formula & functional & remark & result \\
\hline
I$\bar{4}$2d ZnSnSb$_2$(110)/I$\bar{4}$2d CuAlTe$_2$(110) stack, fit 3 & r2SCAN+rVV10 & - & interfacial separation energy per unit area 0.61 J/m2; smallest atom-to-atom distance between the two slabs 2.40 angstrom; interface dipole -0.08 eV \\
P4132 Ta3Al2C(110) on Fm-3m YP(100) & r2SCAN+rVV10 & - & work of separation (WoS) 1.90 J/m2; shortest nearest-neighbour distance across the interface 2.45 angstrom; contact potential 0.31 eV \\
P6$_3$/mmc Zn(0001)/R$\bar{3}$m Bi(0001) stack & r2SCAN+rVV10 & - & work of separation (WoS) 0.59 J/m2; shortest nearest-neighbour distance across the interface 2.91 angstrom; contact potential 0.08 eV \\
R$\bar{3}$m B$_6$As(10$\bar{1}$1)/Fm$\bar{3}$m RbI(100) stack & r2SCAN+rVV10 & - & work of separation (WoS) 0.49 J/m2; shortest nearest-neighbour distance across the interface 2.27 angstrom; interface dipole 1.96 eV \\
C2/c Ta$_2$O$_5$(100)/I$\bar{4}$2d CaGeN$_2$(100) stack & r2SCAN+rVV10 & - & work of separation (WoS) 2.55 J/m2; shortest nearest-neighbour distance across the interface 1.82 angstrom; interface dipole 1.09 eV \\
P4/mmm TiAl(110) on P63/mmc Ti(10-11) & r2SCAN+rVV10 & - & work of separation (WoS) 3.87 J/m2; shortest nearest-neighbour distance across the interface 2.68 angstrom; contact potential 0.19 eV \\
P$\bar{6}$2m Pt$_2$Ge(10$\bar{1}$0)/Fm$\bar{3}$m Ni(100) stack & r2SCAN+rVV10 & - & work of separation (WoS) 4.24 J/m2; shortest nearest-neighbour distance across the interface 2.37 angstrom; contact potential 0.07 eV \\
Pm-3m PdCu3(100) on P63/mmc GaS(0001) & r2SCAN+rVV10 & this method failed a lab check: work of separation & work of separation (WoS) 0.87 J/m2 \\